Calculated properties

crystal; space group; system; functional; remark; A(¹¹B) principal value (smallest in magnitude) [MHz]; intermediate-magnitude principal value of the ¹¹B hyperfine tensor [MHz]; principal ¹¹B hyperfine coupling constant with the largest absolute value [MHz]; core contribution to A_iso(¹¹B) [MHz]
h-boron nitride; -; complex formed by magnesium on the boron site and boron on the nitrogen site (Mg_B–B_N), at the measured lattice, charge +2, spin 1/2, about Cs symmetry, nucleus: B with 3 N at 1.43 to 1.48 Å, 2.52 Å from the atom with the most spin, mean of 2 alike; HSE06; in a test radical the isotropic part was over 25% off the all-electron value; 14.8; 15.2; 19.7; -1.05
diamond (carbon); -; complex formed by substitutional tin and substitutional boron (Sn_C–B_C), charge 0, spin 1/2, about C3v symmetry, nucleus: B with 3 C at 1.54 Å and 1 Sn at 1.94 Å, part of the defect and with the most spin; HSE06; in a test radical the isotropic part was over 25% off the all-electron value; 47.4; 47.4; 139; -42.5
3C-silicon carbide; F-43m, no. 216; complex formed by boron on the carbon site and boron on the carbon site (B_C–B_C), 3C polytype, charge +1, spin 1/2, about Cs symmetry, nucleus: B with 4 Si at 1.94 to 2.14 Å, part of the defect and with the most spin, mean of 2 alike; HSE06; "probably depends on the cell's size; in a test radical the isotropic part was over 25% off the all-electron value"; -0.94; -3.33; 27.4; -11.4